First-principles data

## MgHfO<sub>3</sub> (P4mm, no. 99)
B3LYP results
calculated E<sub>g</sub>: 3.97 eV